DFT results

Compound; Space group; System; Functional; Remark; Mean electron effective mass [m_e]; experiment
NaLiZnS2; P3m1; -0.75% biaxial strain in the (0001) plane; HSE06; -; 0.23; -
fcc Ar; -; -; r2SCAN+rVV10; -; 0.54; electron mass = 0.5 m_e (solid, from Wannier series of Xe impurity, impurity exciton spectra)
monoclinic NaLi₂Y₃S₆; C2/m; -; PBEsol; doubtful; 0.47; -
monoclinic ZrTi₂GeO₈; Cm; at 2.5 GPa; r²SCAN; -; 1.17; -
Cd6S2SeTe3; Cm; -1% biaxial strain in the (001) plane; PBEsol; doubtful: the gap is so narrow that the bands may be inverted; 0.05; -
La2PbI2; R-3m; -; rev-vdW-DF2; doubtful: the gap is so narrow that the bands may be inverted; 0.33; -
trigonal CaV₂O₆; P-31m; -; r²SCAN; doubtful; 2.39; -
cubic Ge₃Cl₈; F-43c; -; rVV10; -; 0.94; -
orthorhombic Ca₂PtO₄; Cmmm; at 12 GPa; vdW-DF2; -; 1.02; -
CeNF; R-3m; +1.8% shear strain between [1-100] and [0001]; r²SCAN; doubtful; 6.34; -
orthorhombic perovskite MgTiO3; Pnma; -; PBEsol; -; 0.90; -
trigonal MgZn₅Se₂Te₄; P3m1; -2.4% biaxial strain in the (0001) plane; GLLB-SC; -; 0.14; -
monoclinic ZrS₃; P2₁/m; -0.75% uniaxial strain along [001]; r2SCAN+D3(BJ); -; 0.82; -
orthorhombic K₄Au₂PBi; Amm2; +2% uniaxial strain along [100]; r²SCAN; -; 0.42; -
trigonal ordered In₀.₁₂₅Ga₀.₈₇₅Se₀.₆₂₅S₀.₃₇₅; P3m1; -4.5% biaxial strain in the (0001) plane, other dimensions held; rev-vdW-DF2; -; 0.55; -
Ge2H6O2S; Cmcm; -0.75% uniaxial strain along [010]; rVV10; -; 0.77; -